First-principles data

Crystal & Symmetry & Case & Functional & Remark & Result \\
\hline
AlCrF$_{6}$ & R-3 & neutral Cu at an interstitial site, 32-atom cell, chemical potentials of the pure elements & r2SCAN+rVV10 & - & defect formation energy 3.78 eV \\
Ti$_{11}$Sb$_{5}$ & C2 & neutral B at an interstitial site, 32-atom supercell, Sb-rich conditions & PBEsol & - & defect formation energy 1.38 eV \\
Ru5Ni2Pt & Cm & - & SOGGA11 & - & DOS near E$_{F}$ (about ±0.4 eV) 1.300 states/eV per atom \\
InGaSe2 & Pmm2 & sheet, 2 layers & rVV10 & - & cleavage energy E$_{cl}$ 0.32 J m⁻² \\
Ru$_{2}$Cr(10-10) & P6$_{3}$/mmc & 7.1 Å thin film & PBEsol & - & DOS near E$_{F}$ (about ±0.2 eV) 1.180 states/eV per atom; degree of spin polarisation around E$_{F}$ 23.78 %; maximum atom-resolved spin moment 1.915 μB \\
Sc2Co6B & Fm-3m & neutral Co-on-Sc antisite, 36-atom cell, from the pure elements & HSE06 & doubtful: it includes the strain energy of another functional's geometry & defect formation energy -10.40 eV \\
Cu3BiO4 & Pm-3n & neutral H interstitial, 32-atom cell & HISS & - & DOS near E$_{F}$ (about ±0.4 eV) 0.269 states/eV per atom \\
AuPd$_{3}$YB & P-31m & neutral B interstitial, 36-atom cell, chemical potentials of the pure elements & PET-MAD-S 1.6 (machine-learned potential) & - & defect formation energy 1.73 eV \\
Sc5SbTe4 & I4/m & (100) surface, 9.2 Å film & HISS & doubtful: it includes the strain energy of another functional's geometry & specific surface energy 0.59 J m⁻² \\
In4Ga2As5Sb & P2 & neutral Ga vacancy, 24-atom cell & WC & - & computed ε(lowest unoccupied) − ε(highest occupied) 0.000 eV \\
CuSe$_{2}$Br & P2$_{1}$/c & As incorporated on the Se sublattice (site 1 of 2), 1-in-16 replacement & r2SCAN+D3(BJ) & - & computed widest DOS gap near the Fermi level E$_{F}$ 0.600 eV; computed ε(lowest unoccupied) − ε(highest occupied) 0.199 eV \\
ZrTiSe3Te & P3m1 & neutral Te vacancy, 54-atom cell, from the pure elements & r2SCAN & doubtful: it includes the strain energy of another functional's geometry & defect formation energy 1.74 eV \\
MgBa$_{2}$S$_{2}$I$_{2}$ & I4/mmm & - & LDA & - & formation energy per atom -2.06 eV per atom \\
Al$_{2}$Fe$_{6}$B & P-62m & - & HSE06 & - & DOS near E$_{F}$ (about ±0.4 eV) 0.293 states/eV per atom; degree of spin polarisation around E$_{F}$ -54.20 %; maximum atom-resolved spin moment 2.816 μB \\
Bi$_{2}$SnBa$_{2}$ & Cc & La incorporated on the Ba sublattice (7-fold site), 1-in-12 replacement & r2SCAN+SOC & doubtful: it includes the strain energy of another functional's geometry & energy of substitution 0.52 eV \\
CdInBr$_{3}$ & Pnma & Te incorporated on the Br sublattice (2-fold site), 1-in-24 replacement & PBEsol & doubtful: the moment doesn't fit the electron count, so bands are partly filled on this k-mesh & computed widest DOS gap near the Fermi level E$_{F}$ 1.367 eV; computed ε(lowest unoccupied) − ε(highest occupied) 0.000 eV \\
Pt$_{3}$Mo & P4/mmm & neutral antisite Pt on the Mo sublattice, supercell size: 36 atoms & HSE06 & - & DOS near E$_{F}$ (about ±0.4 eV) 0.612 states/eV per atom \\
TiTe (titanium monotelluride) & P4/nmm & neutral N at an interstitial site, supercell size: 32 atoms & r2SCAN+D3(BJ) & - & DOS near E$_{F}$ (about ±0.4 eV) 0.640 states/eV per atom \\
AlGaInSb$_{3}$ & Pm & neutral antisite In on the Ga sublattice (site 1 of 2), 48-atom cell, chemical potentials of the pure elements & HSE06 & doubtful: it includes the strain energy of another functional's geometry & defect formation energy 0.00 eV \\
Ba$_{4}$GeP & Fddd & Sb incorporated on the Ge sublattice, 1-in-4 replacement & LDA & - & DOS near E$_{F}$ (about ±0.4 eV) 1.056 states/eV per atom \\
Co$_{6}$MgSbAs$_{3}$ & P-6m2 & neutral antisite Sb on the Co sublattice (4-fold site), supercell size: 33 atoms & r2SCAN & - & average outward relaxation of the first-neighbor shell around the defect 0.364 Å; maximum host-atom displacement 0.816 Å \\
MgLa2FeO6 & R-3 & neutral O interstitial, 40-atom cell, from the pure elements & HSE06 & doubtful: it includes the strain energy of another functional's geometry & defect formation energy 2.28 eV \\
Ta6Nb & R-3 & (11-20) surface, 12.3 Å film & r2SCAN+SOC & doubtful: it includes the strain energy of another functional's geometry & specific surface energy 2.90 J m⁻² \\
Cr2TiZr2N5 & R3m & neutral Zr vacancy (site 1 of 2), 40-atom cell & PBEsol & not the ground state & DOS near E$_{F}$ (about ±0.4 eV) 0.369 states/eV per atom; degree of spin polarisation around E$_{F}$ 6.61 %; M$_{tot}$ per cell 17.36 μB; maximum atom-resolved spin moment 2.123 μB \\
AgSr$_{2}$(101) & I4/mcm & 7.9 Å thin film & r2SCAN+SOC & - & vacuum work function 2.54 eV \\
KLiS & P4/nmm & (100) surface, 17.1 Å film & HSE06 & - & computed smallest direct gap 3.455 eV \\
Al$_{3}$Co & Cmcm & neutral B at an interstitial site, supercell size: 24 atoms & MS1 & - & DOS near E$_{F}$ (about ±0.4 eV) 0.326 states/eV per atom \\
Hf$_{2}$N (dihafnium nitride) & Pnnm & (001)-oriented surface, 8.0 Å thin film & PBEsol & - & DOS near E$_{F}$ (about ±0.2 eV) 0.765 states/eV per atom \\
TcSrO$_{3}$(001) & C2/m & 8.2 Å thin film & HSE06 & - & computed band-gap energy 0.50 eV \\
TiNbGe & P4/nmm & - & WC & - & computed band-gap energy 0.00 eV \\
NbZrCN & P3m1 & neutral Zr vacancy defect, 36-atom cell, chemical potentials of the pure elements & PBEsol & - & defect formation energy 5.27 eV \\
SnRhIrLaP & P4/nmm & neutral La vacancy defect, supercell size: 30 atoms & r2SCAN & - & average outward relaxation of the first-neighbor shell around the defect -0.020 Å; maximum host-atom displacement 0.057 Å \\